(110) tetragonal Mn2GaGe surface (I4mm), 7.7 Å slab by HSE03 → theoretical band gap 0.00 eV
MnCo4Pd (P2/m) by HSE06 hybrid DFT → theoretical band gap 0.00 eV
tetragonal PtPd3 (I4/mmm) by HSE06 hybrid DFT → theoretical band gap 0.00 eV
trigonal FeCo6Pd (P3m1) by HSE12 → theoretical band gap 0.00 eV
BiSbGa2O6 (Cm) by GGA-PBEsol → theoretical band gap 1.74 eV
(001) tetragonal WPtAu surface (P4/nmm), 12.3 Å slab by GGA-PBEsol → theoretical band gap 0.00 eV
(010) monoclinic Ba6PtS5 surface (C2/m), 20.1 Å slab by HSE06 hybrid DFT → theoretical band gap 2.66 eV
LiCaAs, (001) slab, thickness ≈ 8 Å, Sr substituted for the outermost Ca by HISS → theoretical band gap 0.92 eV